Computed values

Within r²SCAN+U, Pb2CdNpO6 (space group P2_1/c) is found to have an electrons per atom (filled shells, Pb 6s) of 1.8, a band centre from the valence band top (filled shells, Pb 6s) of -5.46 eV, an electrons per atom (filled shells, Pb 6p) of 0.9, a band centre from the valence band top (filled shells, Pb 6p) of -2.95 eV, an electrons per atom (filled shells, Cd 4d) of 9.9 and a band centre from the valence band top (filled shells, Cd 4d) of -6.65 eV.

Within r²SCAN+rVV10, KLiSe2 (space group I-42d) is found to have a permittivity at 633 nm (ε1) of 0.20 and a permittivity at 633 nm (ε2) of 0.36.

Rb2NaBO3 (space group C2) was studied in r²SCAN shifted to the HSE06 gap, where its onset of direct absorption at 1 per μm equals 5.39 eV, its calculated onset above band gap equals 1.00 eV, its onset of direct absorption at 10 per μm equals 6.31 eV, its direct absorption at 589 nm equals 0.00 per μm and its efficiency of an ideal solar cell 0.5 μm thick by direct absorption equals 0.0 %.

Within r²SCAN+U, Mn2(HPO3)F2 (space group Pnma) is found to have a quadrupole coupling size (H) of 0.121 MHz, a highest NQR line (H) of 0.091 MHz, a field gradient Vzz (P) of -2.84 ×10²¹ V/m², a field gradient's asymmetry (P) of 0.12, a field gradient Vzz (F) of -4.91 ×10²¹ V/m² and a field gradient's asymmetry (F) of 0.39.

Ba2ZnSbAs (space group P2_1/m) was studied in r²SCAN+rVV10 shifted to the HSE06 gap, where its calculated onset above band gap equals 0.50 eV, its onset of direct absorption at 10 per μm equals 1.69 eV, its direct absorption at 589 nm equals 26 per μm and its efficiency of an ideal solar cell 0.5 μm thick by direct absorption equals 18.4 %.

Within r²SCAN, Y2Ru2Zn2C (space group C2/m) is found to have a bulk modulus of 116 GPa.

Within r²SCAN+U, NiVSbO6 (space group P-31c) is found to have an electrons per atom (filled shells, Ni 3d) of 8.1, a band centre from the valence band top (filled shells, Ni 3d) of -2.58 eV, an electrons per atom (filled shells, V 3d) of 2.8, a band centre from the valence band top (filled shells, V 3d) of -3.71 eV, an electrons per atom (filled shells, Sb 5s) of 0.7 and a band centre from the valence band top (filled shells, Sb 5s) of -7.99 eV.

Co4NiRh (space group P-1) was studied in r²SCAN, where its resistivity times mean free path along worst axis equals 10.2 ×10⁻¹⁶ Ω m² and its spin polarisation of current equals 49 %.

Ho2ZrS5 (space group Pnma) was studied in HSE06 (remark: 4f levels left out), where its calculated band gap equals 2.04 eV.

Within r²SCAN, PuTiO5 (space group C2/m) is found to have a nearest neighbours (Pu–O) of 1.82 Å and a nearest neighbours (Ti–O) of 1.85 Å.

Within r²SCAN, FePd6Bi (space group Fm-3m) is found to have a magnetic moment of 0.00 μB per atom.

In2Ga2Sn (space group C2/m) was studied in r²SCAN, where its unscreened plasma energy of free electrons equals 8.79 eV, its least unscreened plasma energy over polarisations equals 7.57 eV, its lowest plasmon equals 12.35 eV, its plasmonic quality −ε1/ε2 at 633 nm equals 1.7, its sunlight absorbed by an opaque piece equals 13 % and its daylight through a 10 nm film equals 12 %.

Within HSE06, K4LiRh3O8 (space group R-3m) is found to have a calculated band gap of 1.07 eV.

Ba2EuNpO6 (space group P-1) was studied in r²SCAN+U, where its formation energy equals -3.30 eV per atom.

Within r²SCAN, LaCu4 (space group I-4m2) is found to have a mean Bader basin volume (La) of 21.5 Å³ and a mean Bader basin volume (Cu) of 15.3 Å³.

Within r²SCAN, Cr2CAs (space group P6_3/mmc) is found to have a wavelength (dip in reflectance) of 430 nm and a reflectance (dip in reflectance) of 44 %.